Simulation summary

[r²SCAN with semicore states] amorphous InGaZnO4, O atom (bonded to 2 Ga and 1 Zn at 1.83 to 1.91 Å), defect-free, quenched sample 6 (remark: such values missed their lab check; a learned potential made the glass): nuclear quadrupole coupling constant C_Q of ¹⁷O = 5.39 MHz